{"compound": "SiO2(101) (α-cristobalite, 4.9 single silanols/nm²)", "system": "band of the antisymmetric deformation of SiH3 bonded to O (2 modes per cell) at the reacting site after the step O-H* + SiH3(NiPr2) → O-SiH3* + HNiPr2, 1.6 nm² cell", "method": "rev-vdW-DF2", "remark": "not checked against measurements; another conformer than in r2SCAN+rVV10; the product may have lower forms", "infrared intensity (per cell, field normal to the surface) [km/mol]": 1.3}